Calculations on Ni adatom on free-standing 1T-phase PtSe2 monolayer with a single Pt monovacancy with r²SCAN+rVV10 (remark: not checked against measurements; a trap on the path costs more to leave; from below, a trap on the path costs more to leave) yield a barrier to pass through the sheet from where it lands (from above) of 1.11 eV and a barrier to pass through the sheet from where it lands (from below) of 1.02 eV. With transition-state theory on HSE06-D3(BJ)//r²SCAN+rVV10 with a ωB97M-V cluster correction, we obtain for the etch step (*O)SiF3 + HBr(g) → *OH + SiBrF3(g) (HBr breaking the last Si-O back bond; once the site has reacted with 2 HF) on α-cristobalite SiO2(101) slab terminated by 4.9 single Si–OH groups per nm² of surface (1.63 nm² slab model) (remark: r2SCAN+rVV10 missed its lab check on barriers; a higher saddle may lie on the way; the saddle covers only a later part of the step) a log10 of the rate of crossing the barrier in s⁻¹ (from the gas at 1 Torr, per free site, 25 °C) of -16.9, a log10 of the rate of crossing the barrier in s⁻¹ (from the gas at 1 Torr, per free site, 250 °C) of -8.9, a log10 of the rate of crossing the barrier in s⁻¹ (from the gas at 1 Torr, per free site, 600 °C) of -4.5, a log10 of the rate constant of crossing the barrier in s⁻¹ (from the start of the path, 25 °C) of -9.3 and a log10 of the rate constant of crossing the barrier in s⁻¹ (from the start of the path, 250 °C) of 0.3. With CCSD(T)//ωB97X-D3(BJ), we obtain for the electron-impact fragmentation of Mg(SiH3)2 gas into the positive ion Mg(SiH3)⁺ and the negative ion SiH3⁻ (remark: not checked against measurements) a thermochemical threshold energy at 0 K of 7.62 eV. Calculations on the reaction MoF6 → MoF5* + F* on Ru(0001) with a (2×2) overlayer of 0.25 ML O in hcp hollow sites (slab cell with a surface area of 1.01 nm²) with r²SCAN+rVV10 yield a Bader charge of the reacting Mo atom at the transition state of 2.70 e and a Bader charge of the reacting F atom at the transition state of -0.66 e.